Calculated properties

r2SCAN+rVV10 on rescaled rev-vdW-DF2 geometries gives Ta substituting for one Cu atom at a depth of 4.1 Å in Cu(111) (remark: the same calculation in rev-vdW-DF2 missed its lab check on pure metals) a formation energy of substitutional Ta on the Cu site (referenced to the elemental solids) of 1.35 eV.
r2SCAN+rVV10 on rescaled rev-vdW-DF2 geometries gives I substituting for one Ta atom at a depth of 4.2 Å in Si-terminated TaSi₂(101̄2) (remark: the same calculation in rev-vdW-DF2 missed its lab check on pure metals; metastable, as a structure with a displaced host atom lies lower) an I-for-Ta substitutional energy with μ(I) = E(HI, gas) − ½E(H₂, gas) and μ(Ta) = E(solid Ta) per atom of 7.26 eV.